Computed values

Formula, Symmetry, System, Functional, Remark, Result
aqueous complex formation ([Cu(H2O)6]^2+ + C6H8N3O2^- = [Cu(C6H8N3O2)(H2O)4]^+ + 2 H2O), -, "ligand, in any protonation state: L-histidinate", ωB97M-V/SMD//B3LYP-D4 with 12 explicit outer waters, this method missed its lab check; the method's mean absolute error on like measurements is 2.5 log units, log stability constant (log₁₀ K) at 25 °C 15.4; standard-state reaction Gibbs free energy (25 °C) -88.1 kJ/mol
β-phase Ga2O3 (C2/m) doped on Ga sites to B/(B + Ga) = 1.67 at.% (6.3×10²⁰ B atoms/cm³), -, "ordered array of neutral impurities, 4 nearest-neighbor O, pure host's r2SCAN lattice, local symmetry Cs, spin-orbit coupling neglected", TASK on r2SCAN geometries, "not checked against measurements; another form is close in energy, and other methods may prefer it", "conduction-band velocity normalised to the undoped value, after correction for supercell folding, at the energy to which one electron per dopant would fill the band 0.99; fraction of spectral weight remaining in the unfolded conduction band at the one-electron-per-dopant filling level 98 %; fraction of conduction-band weight on boron at the level one electron per dopant would fill to 0.2 %; wavefunction weight of the undoped conduction band on the replaced atom, at the nominal Fermi level for one electron per impurity atom 0.9 %"
ZrSiO4, I41/amd, "F on O's site next to P on Si's site, charge +1, spin 1/2, about Cs symmetry, nucleus: O with 1 Si at 1.64 Å and 2 Zr at 2.15 to 2.29 Å, 2.79 Å from the atom with the most spin, mean of 2 alike", HSE, this charge is never the stable one, ¹⁷O A-tensor eigenvalue of smallest magnitude -13.6 MHz; oxygen-17 hyperfine interaction tensor eigenvalue with the middle absolute value -13.8 MHz; ¹⁷O HFC principal value Aii (greatest in magnitude) -37.7 MHz; core-polarization contribution to the ¹⁷O isotropic hyperfine coupling constant 6.18 MHz
an O vacancy with added H and OH near the interface of SiO2 on Si(001) (model 3), -, 0.4 Å into the amorphous SiO2 from interface 1, HSE, one site in one model; a lower structure may be missing; its depth differs with its charge; not checked against measurements, "passivation energy with atoms taken from or released to H2 and O2 molecules, EF at mid-gap of Si (negative exothermic) -3.74 eV; passivation reaction energy (negative if exothermic) from H2O (Fermi level at mid-gap of Si) -1.13 eV"
amorphous In-Ga oxide (In:Ga = 2:1), -, "O atom (bonded to 1 In and 2 Ga; 3.01 Å from the defect) at interstitial H (charge +1; as a hydroxyl; nearest metals Ga at 2.4 Å, In at 2.6 Å, Ga at 2.9 Å, In at 2.9 Å and In at 3.1 Å)", LAK on r2SCAN geometries, such values missed their lab check; a learned potential made the glass, ¹⁷O quadrupolar coupling constant C_Q 2.30 MHz
TaC (tantalum monocarbide), Fm-3m, "freestanding 1.16 nm (111) film, 9 atomic planes, top and bottom surfaces terminated by tantalum", r²SCAN, not checked against measurements, "per-atom excess energy E_exc vs. bulk (0 K, extra atoms vs. Ta metal) 0.245 eV atom⁻¹; excess energy per unit nominal surface area at 0 K with metallic tantalum as the reference for surplus atoms 2.04 J m⁻²"
ordered GeSe0.75S0.25, P-1, "interstitial W (W_i), alloy with ordered site occupancies", DD-RSH-CAM, -, "shortest W–S bond length, q = +4 2.41 angstrom; shortest W–S bond length, q = +3 2.41 angstrom; shortest W–S bond length, q = +2 2.38 angstrom; shortest W–S bond length, q = +1 2.40 angstrom; shortest W–Ge bond length, q = 0 2.45 angstrom; shortest W–Ge bond length, q = -2 2.48 angstrom"
a 4-layer stack of GaS in AbbA CaaC AccA CaaC stacking, -, "sites lettered from the bottom, anions in capitals", r2SCAN+rVV10, -, a (fixed at the monolayer value) 3.576 angstrom
α-cristobalite SiO2(101) with 4.9 single silanols per nm², -, "C atom (in a molecule with no bond to the surface; bonded to H, 2 C and Ru; one of 5 alike) of intact adsorbed RuCpEt(CO)2, coverage 0.61 per nm²", PBEsol ΔSCF on r2SCAN+rVV10 geometries, not checked against measurements, "core-level C 1s binding-energy shift (relative to C bonded to H, 2 C and Ru in gaseous RuCpEt(CO)2) -0.03 eV"
"aqueous [TiF3(OH)(H2O)2]/[TiF3(H2O)3] couple, [TiF3(OH)(H2O)2] + H⁺ + e⁻ ⇌ [TiF3(H2O)3]", -, -, r2SCAN-D4/SMD//B3LYP-D4 with no outer waters, the same calculation in ωB97M-V/SMD missed its lab check; the method's mean absolute error on like measurements is 0.26 V, E° vs SHE -0.80 V
bare wurtzite ZnO(10-10), -, "ordered monolayer of the amine C4H11N (R-NH2 → RNH2*, R = butyl), 3.98 molecules/nm², 2 per cell", r2SCAN+rVV10 on rev-vdW-DF2 geometries, not checked against measurements, "ΔE_rxn per molecule (vs uncoated surface + gas, negative if favourable) -1.74 eV"
Al(Me-amd) adsorbed on Cu(111), -, "Me-amd: N,N'-dimethylacetamidinate", r2SCAN+rVV10//rev-vdW-DF2, the same calculation in rev-vdW-DF2 missed its lab check, "formation energy (reference phases: Al(s), CH4(g), NH3(g), H2(g)) 2.98 eV"
a-In–Ga–Zn–O with cation ratio In:Ga:Zn = 1:3:6, -, "O atom (bonded to 1 Ga and 3 Zn; 3.00 Å from the defect) at an O vacancy holding one H (charge +1; as H on metal; the missing O was bonded to 1 Ga and 2 Zn; nearest metals Zn at 1.8 Å, Ga at 1.8 Å, Ga at 2.8 Å, Zn at 2.9 Å and Zn at 3.4 Å)", r²SCAN, "not checked against measurements; a learned potential made the glass; without the cell's charged background, about 0.2 eV higher per unit of positive charge; with the core hole its sign may differ", "initial-state O 1s core-level binding energy shift relative to the O average in the defect-free film 0.06 eV; ΔEB(O 1s, initial state) with respect to the same site in the defect-free cell 0.03 eV"
"HfO2(001) (monoclinic, clean surface)", -, "Al atom (bonded to O and 2 C, and to O of the surface) of intact adsorbed AlMe2(OiPr), adsorption density 0.95 nm⁻²", PBEsol ΔSCF on r2SCAN+rVV10 geometries, "its lab check passed, but had no case like this; the surface is metastable, as it has a lower form; its calibration, in a metal, may not carry over; at best metastable, as a reacted form is lower; a bond of the surface opens", "Al 2p3/2 core ionization energy (relative to the vacuum level of the surface with no adsorbate, calibrated using one experimental peak) 78.35 eV"
a 3-atom Sn cluster on monolayer 1T-HfS2, -, "lowest form found, unreacted with the surface", GGA-PBEsol, the same calculation in r2SCAN+rVV10 missed its lab check; the program warned about an electronic state, Eb/n relative to isolated gas-phase atoms (positive = bound) 2.70 eV
amorphous In-Ga-Zn oxide (In:Ga:Zn = 2:3:1), -, "O atom (bonded to 1 Ga and 2 Zn at 1.83 to 1.89 Å), defect-free, quenched sample 6", r²SCAN, such values missed their lab check; a learned potential made the glass, ¹⁷O quadrupolar coupling constant C_Q 4.67 MHz; quadrupolar asymmetry parameter ηQ 0.44